First-principles data

Within DFT-r2SCAN, NpAmO₅ (C2/c) is found to have a magnetic moment of 0.57 μB per atom.
Within DFT-r2SCAN, Sc₆Au₂ON (Fm3̄m) is found to have a unscreened plasma energy of free electrons of 2.37 eV, a lowest plasmon of 12.98 eV, a sunlight absorbed by an opaque piece of 54 %, a daylight through a 10 nm film of 28 % and a mean interband ε2 from 800 to 2500 nm of 17.
In₆IrO₁₂ (R3̄) was studied in DFT-r2SCAN, where its mean Bader charge (In) equals 1.99 e, its mean Bader charge (Ir) equals 2.32 e and its mean Bader charge (O) equals -1.19 e.
Cs2BaBe2F8 (R-3m) was studied in r²SCAN shifted to the HSE06 gap, where its onset of direct absorption at 1 per μm equals 9.53 eV, its theoretical onset above band gap equals 0.08 eV, its onset of direct absorption at 10 per μm equals 10.30 eV, its direct absorption at 589 nm equals 0.00 per μm and its efficiency of an ideal solar cell 0.5 μm thick by direct absorption equals 0.0 %.
Within DFT-r2SCAN, Ti₂Zn₅Ge (Pbam) is found to have a quadrupole coupling size (Ge) of 75.8 MHz and a highest NQR line (Ge) of 12.6 MHz.
Sr₂Pd₄AgBi₃ (P4̄m2) was studied in r²SCAN+rVV10, where its plasma frequency equals 3.99 eV, its rms Fermi velocity equals 5.72 ×10⁵ m/s, its resistivity times mean free path equals 18.6 ×10⁻¹⁶ Ω m², its lowest plasma frequency equals 2.79 eV, its highest plasma frequency equals 4.47 eV and its resistivity times mean free path along best axis equals 15.1 ×10⁻¹⁶ Ω m².
La2RuZn3 (R-3m) was studied in DFT-r2SCAN, where its interband ε2 (3 eV) equals 14 and its interband ε2 (5 eV) equals 6.3.
MgTi4Ir5 (P4/mmm) was studied in DFT-r2SCAN, where its absorption of a small sphere in water (400 to 700 nm) equals 10 μm²/μm³ and its absorption of a small sphere in water (700 to 1350 nm) equals 4.1 μm²/μm³.
Within DFT-r2SCAN, Ba₆PtS (R3̄) is found to have a mean Bader basin volume (Ba) of 52.4 Å³, a mean Bader basin volume (Pt) of 52.7 Å³ and a mean Bader basin volume (S) of 38.8 Å³.
LaInS2 (P63/mmc) was studied in r²SCAN+rVV10, where its field gradient Vzz (La) equals 4.81 ×10²¹ V/m², its field gradient's asymmetry (La) equals 0.00, its quadrupole coupling size (La) equals 23.9 MHz, its highest NQR line (La) equals 5.13 MHz, its field gradient Vzz (In) equals -2.40 ×10²¹ V/m² and its field gradient's asymmetry (In) equals 0.00.
La₁₂Rh₆Sn (Im3̄) was studied in DFT-r2SCAN, where its absorption of a small sphere in water (400 to 700 nm) equals 17 μm²/μm³ and its absorption of a small sphere in water (700 to 1350 nm) equals 4.6 μm²/μm³.
Within r²SCAN+rVV10, Nb₂NiSe₆ (C2/m) is found to have a states at the Fermi level per eV per atom of its element (Ni 3d) of 0.20, a states at the Fermi level per eV per atom of its element (Nb 4d) of 0.46 and a states at the Fermi level per eV per atom of its element (Se 4p) of 0.086.